low-density amorphous InGaZnO4 (5.24 g/cm³), O atom (bonded to 4 In; to 3 In without the defect; 3.18 Å from the defect) at an O vacancy (charge 0; the missing O was bonded to 1 In, 1 Ga and 1 Zn; nearest metals Zn at 1.6 Å, Ga at 1.8 Å, In at 2.5 Å, Zn at 2.6 Å and In at 3.1 Å) by DFT-r2SCAN (remark: not checked against measurements; a learned potential made the glass; with the core hole its sign may differ) => O 1s binding energy shift without final-state effects, relative to the O average in the defect-free film 0.22 eV, ΔEB(O 1s, initial state) with respect to the same site in the defect-free cell 0.41 eV
amorphous SiO2 on an amorphous InGaZnO4 substrate (structural model 2), model's only O atom bonded to two Zn and one Ga in the amorphous InGaZnO4 in a stack by PBEsol on HSE06 geometries (remark: atoms' shifts narrowly missed their lab check; one small model of the interface) => initial-state XPS shift of the O 1s line relative to its mean position within the amorphous InGaZnO4 -0.41 eV
amorphous form of In2O3, O atom (bonded to 3 In; to 4 In without the defect; 1.74 Å from the defect) at interstitial H (charge -1; as a hydroxyl; nearest metals In at 2.6 Å, In at 2.7 Å, In at 2.8 Å, In at 2.8 Å and In at 3.1 Å) by DFT-r2SCAN (remark: not checked against measurements; a learned potential made the glass; it may ionize in a larger cell; metals trap two of the electrons, and in HSE06 such forms are almost never as stable as charge +1; includes a lasting rearrangement of the glass; without the cell's charged background, about 0.2 eV higher per unit of positive charge; with the core hole its sign may differ) => O 1s binding energy shift without final-state effects, relative to the O average in the defect-free film 0.43 eV, ΔEB(O 1s, initial state) with respect to the same site in the defect-free cell -0.07 eV
amorphous indium-gallium oxide (3:1 In:Ga), O atom (bonded to 2 In and 1 Ga; 2.77 Å from the defect) at an O vacancy holding two H (charge 0; as two H on metals; the missing O was bonded to 1 In and 2 Ga; nearest metals Ga at 1.8 Å, In at 2.2 Å, Ga at 2.5 Å, Ga at 2.9 Å and Ga at 3.5 Å) by DFT-r2SCAN (remark: not checked against measurements; a learned potential made the glass; with the core hole its sign may differ) => O 1s binding energy shift without final-state effects, relative to the O average in the defect-free film -0.48 eV, ΔEB(O 1s, initial state) with respect to the same site in the defect-free cell 0.12 eV
amorphous indium gallium zinc oxide with an atomic ratio of In:Ga:Zn = 4:1:1, O atom (bonded to 4 In; 3.94 Å from the defect) at interstitial H (charge -1; as H on metal; nearest metals In at 1.8 Å, In at 1.9 Å, Zn at 3.1 Å, In at 3.3 Å and Ga at 3.3 Å) by DFT-r2SCAN (remark: not checked against measurements; a learned potential made the glass; usually not the lowest form at this charge; without the cell's charged background, about 0.2 eV higher per unit of positive charge; with the core hole its sign may differ) => O 1s binding energy shift without final-state effects, relative to the O average in the defect-free film -0.13 eV, ΔEB(O 1s, initial state) with respect to the same site in the defect-free cell 0.03 eV
amorphous gallium-zinc oxide (5:1 Ga:Zn), O atom (bonded to 2 Ga and 1 Zn; 3.41 Å from the defect) at an O vacancy (charge 0; the missing O was bonded to 2 Ga and 2 Zn; nearest metals Zn at 1.6 Å, Ga at 1.6 Å, Zn at 2.2 Å, Ga at 2.3 Å and Ga at 3.2 Å) by DFT-r2SCAN (remark: not checked against measurements; a learned potential made the glass; with the core hole its sign may differ) => O 1s binding energy shift without final-state effects, relative to the O average in the defect-free film -0.70 eV, ΔEB(O 1s, initial state) with respect to the same site in the defect-free cell 0.19 eV
amorphous indium-zinc oxide (1:3 In:Zn), O atom (bonded to 4 Zn; 3.89 Å from the defect) at interstitial H (charge +1; as a hydroxyl; nearest metals Zn at 2.4 Å, Zn at 2.4 Å, Zn at 2.5 Å, Zn at 2.9 Å and Zn at 2.9 Å) by DFT-r2SCAN (remark: not checked against measurements; a learned potential made the glass; without the cell's charged background, about 0.2 eV higher per unit of positive charge; with the core hole its sign may differ) => O 1s binding energy shift without final-state effects, relative to the O average in the defect-free film 0.13 eV, ΔEB(O 1s, initial state) with respect to the same site in the defect-free cell 0.11 eV
amorphous indium gallium zinc oxide with an atomic ratio of In:Ga:Zn = 3:1:1, O atom (bonded to 2 In and 2 Zn; 2.56 Å from the defect) at interstitial H (charge -1; as H on metal; nearest metals In at 1.9 Å, In at 1.9 Å, Ga at 2.7 Å, Zn at 3.0 Å and Zn at 3.0 Å) by DFT-r2SCAN (remark: not checked against measurements; a learned potential made the glass; usually not the lowest form at this charge; includes a lasting rearrangement of the glass; without the cell's charged background, about 0.2 eV higher per unit of positive charge; with the core hole its sign may differ) => O 1s binding energy shift without final-state effects, relative to the O average in the defect-free film 0.20 eV, ΔEB(O 1s, initial state) with respect to the same site in the defect-free cell -0.34 eV
amorphous indium gallium zinc oxide with an atomic ratio of In:Ga:Zn = 5:1:3, O atom (bonded to 2 In and 1 Ga; 1.88 Å from the defect) at interstitial H (charge +1; as a hydroxyl; nearest metals In at 2.5 Å, In at 2.7 Å, Zn at 2.8 Å, In at 2.9 Å and In at 3.0 Å) by DFT-r2SCAN (remark: not checked against measurements; a learned potential made the glass; without the cell's charged background, about 0.2 eV higher per unit of positive charge; with the core hole its sign may differ) => O 1s binding energy shift without final-state effects, relative to the O average in the defect-free film -0.01 eV, ΔEB(O 1s, initial state) with respect to the same site in the defect-free cell 0.15 eV